[r²SCAN] PtPd₅(010) (C2/m), film thickness 12.4 Å: nearest-neighbor distance averaged over all atoms = 2.702 angstrom, vertical distance between the film's topmost and bottommost nuclei = 10.90 angstrom, minimum nearest-neighbour distance = 2.674 angstrom